{"compound": "GaAlB4N6", "space_group": "Cm", "system": "Sn substituting for Al, 1 in 6", "method": "PBE", "substitutional energy [eV]": 7.98}
{"compound": "HgCaGeSe3", "space_group": "P-6", "system": "Ga-on-Ge substitution, 1 out of 6", "method": "MACE-MPA-0 (machine-learned potential)", "substitutional energy [eV]": -0.94}